DFT results

compound & symmetry & method & net moment [μB/atom] \\
\hline
La2O2(CO3) & Cmcm & r²SCAN & 0.00 \\
TiMoTc2 & Fm-3m & r²SCAN & 0.00 \\
orthorhombic SrPbGeSe$_4$ & Ama2, No. 40 & r2SCAN+rVV10 & 0.00 \\
tetragonal Ca$_2$MgN$_2$ (calcium magnesium nitride) & I4/mmm, No. 139 & r²SCAN & 0.00 \\
rhombohedral Ba$_2$PbMoO$_6$ (barium lead molybdenum oxide) & R3, No. 146 & r²SCAN & 0.00 \\
Tl3Bi3Te2Se4 & P-3m1 & r²SCAN & 0.00 \\
FeN4 & Fd-3m & r²SCAN & 0.40 \\
orthorhombic LiGa$_2$SbO$_6$ & Pmn2$_1$, No. 31 & r²SCAN & 0.00 \\
cubic Li-Pt-Zn compound LiPt$_2$Zn & Fm-3m, No. 225 & GGA-PBEsol & 0.00 \\
monoclinic La$_2$MnGaO$_6$ (lanthanum manganese gallium oxide) & C2/m, No. 12 & r²SCAN & 0.00 \\
Ta2Pt3S8 & Pbam & r²SCAN & 0.00 \\
cubic Ti-W-Tc compound TiWTc$_2$ & Fm-3m, No. 225 & r²SCAN & 0.00 \\
LiPdIn2 & Fm-3m & r²SCAN & 0.00 \\
tetragonal CuAlSn$_2$P$_4$ (copper aluminum tin phosphide) & I-4, No. 82 & r2SCAN+rVV10 & 0.00 \\
trigonal CaZr$_2$N$_3$ (calcium zirconium nitride) & P-3m1, No. 164 & r²SCAN & 0.00 \\
cubic Y$_4$PtTe$_3$ (yttrium platinum telluride) & Pm-3m, No. 221 & r2SCAN+rVV10 & 0.16 \\